First-principles data

At the DFT-PBEsol level, NbRuCoTi (F-43m) (remark: not the ground state) shows a ΔE_f of -0.3 eV per atom.